bare RuAl(110) surface, ordered monolayer of the sulfonic acid C12H26O3S (R-SO3H → RSO3* + ½ H2, R = dodecyl), packing density 3.19 molecules/nm², 2 per supercell
functional: rev-vdW-DF2
remark: not checked against measurements; r2SCAN+rVV10's magnetism here may be an artefact
per-molecule reaction energy ΔE_r (from the uncoated surface and gaseous reactant, ΔE_r < 0 favorable): -2.52 eV
energy change per unit area on reaction of the gas with the uncoated surface (negative if energy is released): -8.1 eV/nm²
bare-substrate work function: 4.95 eV

m-Hf0.5Zr0.5O2 (011) slab in vacuum (P21/c, 8 cation layers), Hf and Zr on alternating planes, each surface covered with 1 HF per 38 Å² cell
functional: one-shot HSE06 on r2SCAN+rVV10 orbitals and geometries
remark: not checked against measurements; sensitive to the arrangement of H; the k-mesh can miss a band edge
ionisation energy on the higher-vacuum-level side: 8.39 eV
ionization energy of the surface with the lower vacuum level: 8.33 eV
depth of the conduction band minimum below the higher of the two surface vacuum levels: 2.80 eV
electron affinity of the surface with the lower vacuum level: 2.74 eV
calculated band gap E_g (counting any surface states): 5.59 eV

BN [F-43m], Ir on B's site
functional: r2SCAN with HSE06 band edges
remark: a charge may not be stable
lower end of the stable charge-state range: -2 e

bare Ru(0001), band of the skeletal bend at N bonded to two C, Ru and Ti (2 modes per cell) at the reacting site after the step Ti(NMe2)4 → Ti(NMe2)3* + NMe2*, 1.0 nm² cell
functional: r2SCAN+rVV10
remark: such values missed their lab check in r2SCAN+rVV10; the product may have lower forms
harmonic wave number of the lowest-energy mode in the band: 451 1/cm
maximum harmonic wavenumber among the band's modes: 461 1/cm

ordered Ga0.75Al0.25P [P-43m], Na-for-Al substitution (Na_Al), ordered alloy
functional: DFT (r2SCAN)
remark: the spin is unsure
number of singly occupied orbitals in the +4 charge state: 0.0
number of singly occupied orbitals in the +2 charge state: 0.0
number of singly occupied orbitals in the +1 charge state: 3
number of singly occupied orbitals in the 0 charge state: 2
number of singly occupied orbitals in the -1 charge state: 1
number of singly occupied orbitals in the -2 charge state: 0.0

an intermediate of the gas-phase ligand exchange Mo(CH2CHCH2)Cp(CO)2 + TiCl4 → MoCpCl(CO)2 + Ti(CH2CHCH2)Cl3, singlet, with both the old and the new bonds
functional: PBE0-D3(BJ)//ωB97X-D3(BJ)
remark: not checked against measurements
enthalpy relative to the separated reactants at 298 K: 70.6 kJ mol⁻¹

amorphous oxide of In and Zn in the atomic ratio 2:1, O atom (bonded to 2 In and 2 Zn; 3.52 Å from the defect) at interstitial H (charge +1; as a hydroxyl; nearest metals Zn at 2.4 Å, In at 2.6 Å, Zn at 2.8 Å, In at 2.9 Å and In at 2.9 Å)
functional: DFT (r2SCAN)
remark: not checked against measurements; a learned potential made the glass; without the cell's charged background, about 0.2 eV higher per unit of positive charge; with the core hole its sign may differ
initial-state O 1s core-level shift (CLS) from the mean O binding energy in the defect-free film: 0.32 eV
defect-induced initial-state shift in the O 1s binding energy of the same atom: 0.18 eV

initially bare amorphous InGaZnO4, then with 6.0 HF per nm² added, recoil ejection of F from the surface, kick along the outward normal to F, 1 F-Zn and 1 F-In bonds to the surface, 0.38 Å below the highest atom, 1.16 nm² cell at 0 K, one trajectory at 6.129 eV recoil
functional: r2SCAN molecular dynamics
remark: the fragment may still share charge with the slab where its flight was stopped; a learned potential made the glass
spin moment inside the atomic spheres of the fluorine at 6.98 fs: 0.00 Bohr magnetons
spin moment inside the atomic spheres of the fluorine at 14.68 fs: 0.00 Bohr magnetons
spin moment inside the atomic spheres of the fluorine at 21.92 fs: 0.00 Bohr magnetons
spin moment inside the atomic spheres of the fluorine at 30.92 fs: 0.00 Bohr magnetons
spin moment inside the atomic spheres of the fluorine at 41.42 fs: 0.23 Bohr magnetons
spin moment inside the atomic spheres of the fluorine at 53.42 fs: 0.33 Bohr magnetons

a free-standing (001) film of 6 cation layers cut from polar orthorhombic (Pca21) Hf0.5Zr0.5O2, polar axis c, Hf and Zr in alternate planes, 1×2 cell, with 2 × (OH⁻ added on the positive face and H⁺ added on the negative face), doped with 1 Ba for Hf and 1 O vacancy per 53 Å² cell, dopants in the middle layers
functional: r2SCAN+rVV10
remark: not checked against measurements; sensitive to the arrangement of H; the k-mesh can miss a band edge
surface ionization energy at the positive end of the polarization: 6.46 eV
ionisation energy at the polarisation's negative face: 5.92 eV
P+ surface electron affinity: 2.50 eV
electron affinity E_vac − E_C on the side with negative bound polarization charge: 1.96 eV
calculated band gap E_g (counting any surface states): 3.96 eV

Ta(NtBu)(NEt2)3 adsorbed on Si(111), with one Cl on each top Si atom, non-dissociative adsorption, θ = 0.65 nm⁻²
functional: r2SCAN+rVV10
remark: the gap nearly closes, so it's sensitive to the cell and method
adsorbate charge state from Bader charge analysis (net charge, electron gain negative): 0.02 e
adsorbate-induced shift of the vacuum level: -0.10 eV

NH3_ads + F_ads → NH2_ads + HF_ads on the NiSi(010) surface (axes b < a < c) terminated by both Ni and Si
functional: optB88-vdW//rev-vdW-DF2
remark: not checked against measurements
ΔE_rxn (species adsorbed separately): 1.51 eV

SiOₓ glass (x = 1.75, simulated as Si40O70), reaction Si-Si + HCl → Si-Cl + H-Si of one molecule with one Si-Si bond, one 2.35 Å bond screened for low saddle-point energy, nearest neighbours 3 O plus 1 Si for the attacked Si and 3 O plus 1 Si for the leaving Si, whose remaining bonds lie 102°, 103° and 132° from this one
functional: r2SCAN+rVV10
remark: the glass is a bond-switching model; the highest of 2 saddles
zero-point energy correction to the transition-state energy relative to the free gas and the empty glass: 0.02 eV